Computed values

SevenNet-0 (machine-learned potential) gives a (1 0 0)-oriented surface of anti-K2NiF4-type K$_4$OBr$_2$ (5.1 Å film) a surface energy of 0.14 J/m².
PET-OMat-S+D3(BJ) (machine-learned potential) gives the magnesium mercury zinc sulfide MgHgZnS$_3$ (Imm2) a formation energy of -0.84 eV per atom.
r²SCAN+rVV10 predicts that the barium vanadium cobalt oxide BaV$_2$CoO$_8$ (P-3) has a largest spin moment on one atom of 3.276 μB.
HSE06 predicts that intermetallic SrCa$_3$Ag$_4$ (P4/mmm) has a calculated band gap of 0.00 eV.